Simulation summary

Crystal	Symmetry	Theory	Calculated bandgap [eV]
yttrium zirconium molybdenum oxide (Y2ZrMoO8)	P4/nbm	HSE	3.54
Cs2SiAsP	C2/m	DD-r2SCANH with spin-orbit coupling	2.42